{"compound": "chalcopyrite ZnGeAs2", "system": "Ta on the Zn site (TaZn), substituted fraction x = 1/8", "method": "GGA-PBEsol", "remark": "doubtful: the moment doesn't fit the electron count, so bands are partly filled on this k-mesh", "total spin moment per cell [μB]": 1.305, "maximum site-projected spin moment [μB]": 0.580}
{"compound": "tetragonal BeSr3N2O", "space_group": "P4/mmm", "system": "Li on the Be site (LiBe), substituted fraction x = 1/4", "method": "r2SCAN meta-GGA", "remark": "doubtful: the moment doesn't fit the electron count, so bands are partly filled on this k-mesh", "total spin moment per cell [μB]": 0.556, "maximum site-projected spin moment [μB]": 0.158}
{"compound": "triclinic MnCsTe2", "space_group": "P-1", "system": "neutral vacant Te site (VTe) (8-fold site), supercell size: 32 atoms", "method": "r2SCAN meta-GGA", "remark": "doubtful: the moment doesn't fit the electron count, so bands are partly filled on this k-mesh", "total spin moment per cell [μB]": 1.574, "maximum site-projected spin moment [μB]": 4.364}
{"compound": "TeAsCl", "system": "neutral Cl vacancy in a sheet, 36-atom cell", "method": "GGA-PBEsol", "total spin moment per cell [μB]": 1, "maximum site-projected spin moment [μB]": 0.077}
{"compound": "triclinic NiNa4TeO6", "space_group": "P-1", "system": "neutral vacant Na site (VNa) (site 1 of 5), supercell size: 48 atoms", "method": "r2SCAN meta-GGA", "total spin moment per cell [μB]": 7, "maximum site-projected spin moment [μB]": 1.658}
{"compound": "monoclinic Se2S", "space_group": "P21", "system": "As on the Se site (AsSe) (site 2 of 2), substituted fraction x = 1/24", "method": "rVV10", "total spin moment per cell [μB]": 1, "maximum site-projected spin moment [μB]": 0.282}
{"compound": "rhombohedral NiCdC2O6", "space_group": "R-3", "system": "Co on the Ni site (CoNi), substituted fraction x = 1/7", "method": "r²SCAN+rVV10", "total spin moment per cell [μB]": 15, "maximum site-projected spin moment [μB]": 2.657}
{"compound": "K4H3Cl", "space_group": "Cmmm", "system": "neutral K vacancy (next to 1 Cl and 5 H), 48-atom cell", "method": "optB86b-vdW", "total spin moment per cell [μB]": 1, "maximum site-projected spin moment [μB]": 0.049}
{"compound": "trigonal MnBaS2O8", "space_group": "P321", "system": "neutral Mn interstitial (Mn(i)), supercell size: 36 atoms", "method": "PBEsol+U", "total spin moment per cell [μB]": 18.07, "maximum site-projected spin moment [μB]": 4.402}
{"compound": "Cu2ZnSiSe4", "space_group": "I-42m", "system": "In substituting for Zn, 1 in 4", "method": "CAM-B3LYP", "remark": "doubtful", "total spin moment per cell [μB]": 0.000, "maximum site-projected spin moment [μB]": 0.000}
{"compound": "tetragonal HfCaLi2F8", "space_group": "I-4", "system": "Pb on the Li site (PbLi) (site 2 of 2), substituted fraction x = 1/4", "method": "GGA-PBEsol", "total spin moment per cell [μB]": 1, "maximum site-projected spin moment [μB]": 0.185}
{"compound": "tavorite-type LiPVO4F", "system": "Ge on the P site (Ge(P)), substituted fraction x = 1/4", "method": "r2SCAN meta-GGA", "total spin moment per cell [μB]": 7, "maximum site-projected spin moment [μB]": 1.548}
{"compound": "orthorhombic ScNaP2S6", "space_group": "Fdd2", "system": "Hf on the Sc site (HfSc), substituted fraction x = 1/4", "method": "optPBE-vdW", "total spin moment per cell [μB]": 0.998, "maximum site-projected spin moment [μB]": 0.398}
{"compound": "orthorhombic PBr5", "space_group": "Pbcm", "system": "neutral vacant P site (VP), supercell size: 48 atoms", "method": "TM", "total spin moment per cell [μB]": 1, "maximum site-projected spin moment [μB]": 0.226}
{"compound": "trigonal MnHf2Ba3O9", "space_group": "P-3m1", "system": "neutral vacant Hf site (VHf), supercell size: 30 atoms", "method": "BEEF-vdW", "remark": "doubtful", "total spin moment per cell [μB]": 1.974, "maximum site-projected spin moment [μB]": 2.430}
{"compound": "2H delafossite CuYO2", "system": "Ir on the Cu site (IrCu), dopant: Ir, 25%", "method": "r²SCAN+rVV10", "remark": "doubtful: the moment doesn't fit the electron count, so bands are partly filled on this k-mesh", "total spin moment per cell [μB]": 1.156, "maximum site-projected spin moment [μB]": 0.980}
{"compound": "2H-MoSe2", "system": "Li on the Mo site (LiMo), substituted fraction x = 1/8", "method": "HSE06 hybrid DFT", "remark": "doubtful: the moment doesn't fit the electron count, so bands are partly filled on this k-mesh", "total spin moment per cell [μB]": 2.5, "maximum site-projected spin moment [μB]": 0.462}
{"compound": "triclinic WK2O3S", "space_group": "P-1", "system": "Nb on the W site (NbW), substituted fraction x = 1/4", "method": "r²SCAN+rVV10", "total spin moment per cell [μB]": 1, "maximum site-projected spin moment [μB]": 0.452}
{"compound": "monoclinic NbTiLaO6", "space_group": "C2", "system": "N on the O site (NO) (site 2 of 6), substituted fraction x = 1/24", "method": "AM05", "total spin moment per cell [μB]": 1, "maximum site-projected spin moment [μB]": 0.566}
{"compound": "low cristobalite (SiO2)", "system": "vanadium on the Si site, substituted fraction x = 1/8", "method": "r2SCAN meta-GGA", "total spin moment per cell [μB]": 1, "maximum site-projected spin moment [μB]": 0.803}
{"compound": "LiMgFeO3", "space_group": "C2", "system": "neutral Mg vacancy, 36-atom cell", "method": "r2SCAN meta-GGA", "total spin moment per cell [μB]": 2, "maximum site-projected spin moment [μB]": 3.989}
{"compound": "cubic CoBaKH6", "space_group": "F-43m", "system": "neutral vacant K site (VK), supercell size: 36 atoms", "method": "r²SCAN-L", "total spin moment per cell [μB]": 1, "maximum site-projected spin moment [μB]": 0.274}
{"compound": "orthorhombic CaB4O7", "space_group": "Pmn21", "system": "Cd on the B site (CdB) (site 2 of 2), substituted fraction x = 1/16", "method": "GGA-PBEsol", "total spin moment per cell [μB]": 1, "maximum site-projected spin moment [μB]": 0.207}
{"compound": "rhombohedral FeNaK3Cl6", "space_group": "R-3c", "system": "Cs on the K site (CsK), substituted fraction x = 1/12", "method": "GGA-PBEsol", "total spin moment per cell [μB]": 16, "maximum site-projected spin moment [μB]": 3.498}